First-principles data

ωB97M-V//PBE0-D3(BJ) gives the gas-phase reaction Zn(NH2)2 → Zn(NH2) + NH2 (remark: not checked against measurements) a bond strength as the dissociation enthalpy at T = 298 K of 358.1 kJ/mol, a Gibbs free energy of reaction at 298 K and 1 bar of 313 kJ/mol, a Gibbs free energy of reaction at 500 K and 1 bar of 282 kJ/mol and a Gibbs free energy of reaction at 700 K and 1 bar of 252 kJ/mol.
r2SCAN predicts that an H atom (neighbours Ga at 1.56 Å (which has 3 O), Ga at 1.91 Å (4 O); nearest O at 2.39 and 2.49 Å; H at 2.23 Å) at an O vacancy holding two H (charge 0; as two H on metals; the missing O was bonded to 4 Ga; nearest metals Ga at 1.6 Å, Ga at 2.1 Å, Ga at 2.3 Å, Ga at 2.3 Å and Ga at 3.2 Å) in amorphous oxide of In and Ga in the atomic ratio 1:2 (remark: such values missed their lab check, which had only other elements; a learned potential made the glass) has a ²H C_Q of 0.097 MHz and a quadrupolar asymmetry parameter η_Q of 0.14.
HSE06 ΔSCF on r²SCAN+rVV10 geometries predicts that a Cl atom (bonded to Ta) of intact adsorbed TaCl5 on β-Si3N4(0001) with 6.0 NH2 and 6.0 NH per nm² (coverage 0.67 per nm²) (remark: not checked against measurements; a bond of the surface opens) has a Cl 2p3/2 core-level shift relative to Cl bonded to Ta in gas-phase TaCl5 (heavy-atom neighbor at 2.27 Å) of -4.82 eV.
r²SCAN ΔSCF gives the hafnium vacancy neighboring an interstitial hydrogen atom (V_Hf–H_i) in zircon-type hafnium orthosilicate (charge -3, atom: O with 1 Si at 1.59 Å and 1 Hf at 2.06 Å, 2.2 Å from the defect) (remark: such values missed their lab check) an O 1s core-level binding energy shift from the defect-free crystal of -2.17 eV, an initial-state O 1s binding-energy shift with respect to the pristine crystal of -2.19 eV and a screening contribution to the O 1s binding-energy shift with respect to the pristine crystal of 0.02 eV.
HSE06 on r²SCAN geometries gives a Ga atom (bonded to 4 O; 3.77 Å from the defect) at an O vacancy (charge 0; the missing O was bonded to 1 In, 1 Ga and 2 Zn; nearest metals In at 1.5 Å, Ga at 1.8 Å, Zn at 2.2 Å, Zn at 2.7 Å and Ga at 3.5 Å) in amorphous phase of InGaZnO4 (3 K/ps quench) (remark: such values missed their lab check; a learned potential made the glass; includes a lasting rearrangement of the glass) a ⁷¹Ga quadrupolar coupling constant C_Q of 16.5 MHz.
scalar-relativistic LDA predicts that an isolated pair of neutral Cd and Hf atoms (lowest electronic state found, relative to the separate atoms) (remark: not checked against measurements; lacks spin-orbit coupling, which matters here) has an interatomic potential at 1.1 Å of 158.0 eV, an interatomic potential at 1.2 Å of 102.4 eV, an interatomic potential at 1.3 Å of 67.15 eV, an interatomic potential at 1.4 Å of 44.35 eV, an interatomic potential at 1.5 Å of 29.50 eV and an interatomic potential at 1.6 Å of 19.75 eV.
HSE06 ΔSCF on r²SCAN+rVV10 geometries predicts that a surface Zn atom (bonded to 3 O, and to Cl of the adsorbate; level with the adsorbate-free surface's top heavy atom; one of 3 alike) beside the adsorbed product of the step MoO2Cl* → MoO2* + Cl* (earlier: MoO2Cl2 dissociates at its bond to Cl) on bare wurtzite ZnO(10-10) (coverage 0.75 per nm²) (remark: its lab check passed, but had no case like this; the product may have lower forms) has a Zn 2p3/2 BE shift from the substrate signal of 0.63 eV.
rev-vdW-DF2 gives the reaction CHCHCHCCHC* + O* → CCHCHCCHC* + OH* on Rh(111) a breaking C-H bond distance at the TS of 1.41 Å, a H–O distance in the transition state, forming bond of 1.31 Å, a magnitude of the TS imaginary frequency with the slab atoms held fixed of 1705 1/cm, a Bader charge on the adsorbate in the transition state (net) of -1.38 e and a ΔZPE‡ (forward) of -0.15 eV.